hydroxylated (0001) surface of wurtzite ZnO with 5.6 bridging OH groups per nm², Si atom (in SiH3; bonded to 3 H, and to O of the surface) of the adsorbed product of the step O-H* + SiH3(NiPr2) → O-SiH3* + HNiPr2, at a coverage of 0.92/nm² by HSE06 ΔSCF on r2SCAN+rVV10 geometries (remark: its lab check passed, but had no case like this; the slab has an unscreened polarization field; the slab's own field lowers the top's lines by roughly 0.2 eV against the substrate's; the product may have lower forms) → Si 2p3/2 binding energy (referenced to the vacuum level of the adsorbate-free surface, calibrated to one measured line) 104.72 eV